Computed values

r2SCAN+rVV10 gives a vacuum-separated HfO2 (011) slab containing 8 cation planes and constructed from the nonpolar orthorhombic structure (space group Pbcn) (H2O adsorbed on both surfaces at 2 per 38 Å² each, indexed to lattice parameters 4.9, 5.7 and 5.2 Å) (remark: not checked against measurements; sensitive to the arrangement of H; the k-mesh can miss a band edge) an ionisation energy (face with the higher vacuum level) of 7.52 eV, an ionisation energy (face with the lower vacuum level) of 7.48 eV, an electron affinity (face with the higher vacuum level) of 2.14 eV, an electron affinity (face with the lower vacuum level) of 2.10 eV and a calculated band gap (counting any surface states) of 5.38 eV.
r2SCAN ΔSCF on r2SCAN+rVV10 geometries predicts that an F atom (bonded to Ga, and to Cu of the surface; one of 2 alike) of intact adsorbed GaF3 on clean Cu(111) (θ = 1.14 nm⁻²) (remark: its lab check passed, but had no case like this) has a core-level F 1s binding energy (from the Fermi level, calibrated to one measured line) of 683.27 eV.
DFT-r2SCAN gives the recoil ejection of Si from the surface of reconstructed β-Si3N4(0001) without any termination (50° off-normal (outward) kick at a random open azimuth on the Si atom 0.66 Å under the highest atom, 3-fold Si-N bonded to the surface, 1.50 nm² surface cell at 0 K) a mean length of its Si-N bonds to the surface (before the kick) of 1.70 Å, a Bader charge of the kicked Si (before the kick) of 2.90 e and a mean Bader charge of the N bonded to it (before the kick) of -2.22 e.
r2SCAN+rVV10 predicts that an O vacancy with added N near the interface of amorphous HfO2 on monolayer WS2 (at a depth of 1.1 Å in amorphous HfO2 from interface 1) (remark: one site in one model; one charge is only metastable; the defect moves or rebonds away from this site; the same calculation in HSE06 missed its lab check) has a transition level above valence band of monolayer WS2 (+3/+2) of -0.07 eV, a transition level above valence band of monolayer WS2 (+3/+1) of -0.09 eV and a transition level above valence band of monolayer WS2 (+2/+1) of -0.12 eV.
PBEsol ΔSCF on r2SCAN+rVV10 geometries predicts that an O atom (in HO2; bonded to O, and to 3 La of the surface) of the adsorbed product of the step OH* + H2O2 → OOH* + H2O on hydroxylated (0001) surface of hexagonal La2O3 with 10.0 OH groups per nm² (θ = 0.83 nm⁻²) (remark: not checked against measurements; one of several forms of this termination; the surface is metastable, as it has a lower form; the product may have lower forms; a little less sure, as it converged slowly) has a core-level O 1s binding-energy shift (relative to O bonded to H and O in gaseous H2O2) of -5.61 eV.
LAK on r2SCAN geometries gives an O atom (neighbours Ga at 1.93 Å (which has 3 O), Ga at 1.97 Å (4 O), Zn at 2.10 Å (5 O), In at 2.27 Å (5 O); 2.87 Å from the defect) at an O vacancy (charge 0; the missing O was bonded to 2 Ga and 1 Zn; nearest metals Ga at 1.5 Å, Ga at 1.5 Å, Zn at 2.0 Å, Ga at 2.9 Å and Zn at 3.5 Å) in amorphous In-Ga-Zn-O (In:Ga:Zn = 1:3:2) (remark: such values missed their lab check; a learned potential made the glass) a quadrupole coupling C_Q of ¹⁷O of 2.37 MHz and a field-gradient asymmetry η of 0.14.
LC-ωPBE-D3(BJ)/SMD//B3LYP-D4 gives the aqueous cleavage of the Si-N bond of SiF3-N(CH3)SiH3 (a cluster model of SiCN) by F⁻ (3 further explicit waters, etchant at 1 mol/L, associative path) (remark: this method missed its lab check; no saddle was found, so a constrained structure stands in for it; in ωB97M-V/SMD it lies below a neighboring minimum, so is no barrier from that side) a Gibbs energy of the first transition state relative to the separated reactants (Si-F forms, 25 °C) of 34.5 kJ/mol.
r2SCAN ΔSCF on r2SCAN+rVV10 geometries gives a C atom (bonded to O and Co; C-O 1.14 Å, C-Co 1.78 Å; one of 3 alike) of intact adsorbed dicobalt hexacarbonyl tert-butylacetylene on bare (0001) surface of α-Al2O3 (θ = 0.73 nm⁻²) (remark: its lab check passed, but had no case like this; a bond of the surface opens; less sure, as electrons probably drifted into a level that the hole pulls down) a core-level C 1s binding energy (from the vacuum level of the adsorbate-free surface, calibrated to one measured line) of 293.15 eV.
ωB97M-V/SMD//B3LYP-D4 predicts that the second intermediate in the aqueous oxidation of the Al-As bond of Al(OH)2(H2O)-AsH2 (a cluster model of AlAs) by Br2 (3 further explicit waters, etchant at 1 mol/L, multistep oxidation; at this point: with the bond whole and no new group other than water on the metal after the oxidant has split) has a Al-As Wiberg bond order (bond to the leaving group) of 0.42, an intrinsic atomic orbital charge on the central Al of 1.41 e and an intrinsic atomic orbital charge on the leaving As of 0.52 e.
PBEsol ΔSCF on r2SCAN+rVV10 geometries predicts that a surface Ti atom (bonded to 5 O, and to O of the adsorbate; 1.6 Å below the adsorbate-free surface's top heavy atom; one of 2 alike) beside intact adsorbed Si(nPr)(OMe)3 on hydroxylated anatase TiO2(001) at a terminal OH coverage of 4.7 nm⁻² (θ = 0.78 nm⁻²) (remark: its lab check passed, but had no case like this; the real surface's full reconstruction is left out; its calibration, in a metal, may not carry over; less sure, as electrons probably drifted into a level that the hole pulls down; less sure for a transition metal in a compound) has a core-level Ti 2p3/2 binding energy (from the vacuum level of the adsorbate-free surface, calibrated to one measured line) of 462.96 eV.
rev-vdW-DF2 predicts that the loss of one H atom from adsorbed H2O to the Ru(10-15) surface, leaving OH* and H*, at a C2H5 precoverage of 5.9 per nm² (A = 1.35 nm²) (remark: this method missed its lab check on clean surfaces' barriers; the layer has a lower arrangement that the search missed; the search may have missed a lower arrangement of the layer; it binds differently on the clean surface) has an energy of the transition state less that on the clean surface, both relative to the gas of 0.62 eV.
DFT-r2SCAN predicts that a substitutional Cd impurity at the C site (Cd_C) in ditungsten carbide (P-31m, #162) (lowest-energy inequivalent site, rich limits bounded by the elemental phases or spontaneous vacancy formation, competing compounds not considered) (remark: not checked against measurements) has a solution energy (W-rich, Cd from bulk Cd) of 7.09 eV and a solution energy (C-rich, Cd from bulk Cd) of 7.17 eV.
rev-vdW-DF2 predicts that TaF* on Al3Ta(110) (Al-terminated) with 9.3 C per nm² pre-adsorbed (A = 1.4 nm²) (remark: the surface itself rearranges; the layer rearranges into a lower form than its reference; an adsorbed state may be short-lived; the layer has a lower arrangement that the search missed; the search may have missed a lower arrangement of the layer; may include a further rebuilding of the surface) has a shortest bond from adsorbate Ta to surface Al of 2.82 Å, a shortest bond from adsorbate Ta to surface Ta of 2.90 Å and a Ta-F bond length within the adsorbate of 1.91 Å.
rev-vdW-DF2//r2SCAN+rVV10 gives the reaction Hf(OH)3* + F* → Hf vacancy + HfF(OH)3(g) at a top Hf atom (originally bonded to 6 F) on HfF4(100) (cell area 1.52 nm²) (remark: not checked against measurements) a desorption energy of the etch product of 3.50 eV.
RPBE predicts that one Pd adatom at the A step of Ti(0001), the step with a square microfacet (remark: the same calculation in r2SCAN+rVV10 missed its lab check on metal adatoms) has an adsorption energy at the step's foot, from the free atom (negative if bound) of -4.631 eV.
r2SCAN on HSE06 geometries predicts that the vacancy–Be complex (Vac_N–Be_Ga) in wurtzite gallium nitride (P63mc, #186) (charge +1, spin 1/2, about C3v symmetry, nucleus: Ga with 4 N at 1.94 to 1.97 Å, 5.26 Å from the atom with the most spin, mean of 3 alike) (remark: this charge is never the stable one) has a quadrupole coupling eQVzz/h of ⁶⁹Ga of 4.78 MHz and a net spin on the atom (in its Voronoi cell) of 0.002 electrons.
PBEsol ΔSCF on r2SCAN geometries gives the F–Ca complex (F_O–Ca_Y) in cubic yttrium oxide (Ia-3, #206) (charge 0, on the Y site with 6 O at 2.28 Å, atom: Ca with 5 O at 2.29 to 2.36 Å and 1 F at 2.43 Å, part of the defect) (remark: such values missed their lab check, which had only other elements) a core-level Ca 2p binding-energy shift (relative to Ca on Y's site at charge -1) of 0.47 eV.
rev-vdW-DF2 gives SiH2I2 adsorbed on the (100) face of CoSi terminated by both cobalt and silicon and already bearing 13.7 silicon adatoms per square nanometer (A = 1.17 nm²) (remark: this method missed its lab check on clean surfaces; an adsorbate has partly split; an adsorbed state may be short-lived; it may split as it lands; it binds differently on the clean surface) a change in adsorption energy from the clean surface (positive if weaker) of 1.88 eV.
PBEsol on r2SCAN+rVV10 geometries gives perovskite-type BaZrO3 with 1 Zr and 1 vacancy, both on the Ba sublattice, per 8 formula units (lowest-energy arrangement found, fully relaxed cell, space group Pmm2, pseudocubic a ≤ b ≤ c) (remark: not checked against measurements) a mean Born effective charge of Ba along a of 2.61 e, a mean Born effective charge of Ba along b of 2.75 e, a mean Born effective charge of Ba along c of 2.78 e, a mean Born effective charge of Zr along a of 6.18 e, a mean Born effective charge of Zr along b of 5.83 e and a mean Born effective charge of Zr along c of 5.23 e.
r2SCAN+rVV10 gives the band of the torsion of OH bonded to Si (the lower in wavenumber of 2 such; one mode per cell) at the reacting site after the step O-SiMe3* + SiH2(NEt2)2 → O-SiH2(NEt2)* + SiMe3(NEt2) (earlier: SiMe3(NMe2) binds at O-H and loses NMe2 as HNMe2) on α-cristobalite SiO2(101) with 4.9 single silanols per nm² (1.6 nm² cell) (remark: the product may have lower forms) a share of the named motion in the band of 51 %.
HISS predicts that N on O's site with added H near the interface of amorphous Al2O3 on amorphous InGaZn4O7 (6.4 Å into the amorphous InGaZn4O7 from interface 1) (remark: one site in one model; a metastable level in HSE06; includes a wider rearrangement of the stack; the same calculation in HSE06 missed its lab check) has a transition level above valence band of amorphous InGaZn4O7 (+5/+4) of 2.30 eV and a transition level above valence band of amorphous InGaZn4O7 (+4/+3) of 1.26 eV.
B2GP-PLYP-D3(BJ)//ωB97X-D3(BJ) gives the gas-phase ion-pair formation e⁻ + Ru(vtms)(CO)4 → Ru(CO)4⁻ + SiMe3(vinyl)⁺ + e⁻ (vtms: vinyltrimethylsilane) (remark: not checked against measurements) a thermochemical threshold energy at 0 K of 8.57 eV.
r2SCAN on r2SCAN+rVV10 geometries predicts that a free-standing (001) film of 6 cation layers cut from polar orthorhombic (Pca21) ZrO2 (polar axis c, 1×2 cell, with 2 × (OH⁻ added on the positive face and H⁺ added on the negative face), doped with 1 Ba for Zr and 1 O vacancy per 53 Å² cell, dopants in the middle layers) (remark: not checked against measurements; sensitive to the arrangement of H; its sign can depend on which middle layer the dopants took) has a change on doping in the vacuum-level step (polarization's positive face minus polarization's negative face) of -0.32 eV.
optB88-vdW//rev-vdW-DF2 gives WOCl4 on Si-terminated tetragonal WSi2(112) at an initial Si adatom coverage of 14.5 × 10¹⁴ cm⁻² (A = 1.24 nm²) (remark: the same calculation in rev-vdW-DF2 missed its lab check on clean surfaces; the surface itself rearranges; the layer rearranges into a lower form than its reference; an adsorbed state may be short-lived; the search may have missed a lower arrangement of the layer; the clean surface was searched harder than the layer) a change in adsorption energy from the clean surface (positive if weaker) of 0.48 eV.